Calculated properties

crystal & symmetry & method & ⟨V_Bader⟩(Na) [Å3] & ⟨V_Bader⟩(C) [Å3] & ⟨V_Bader⟩(O) [Å3] & ⟨V_Bader⟩(N) [Å3] & ⟨V_Bader⟩(H) [Å3] & ⟨V_Bader⟩(Cl) [Å3] \\
\hline
CH6ClN2NaO2 & Pmn21 & r2SCAN+rVV10 & 8.5 & 4.2 & 18.6 & 17.9 & 2.9 & 34.4 \\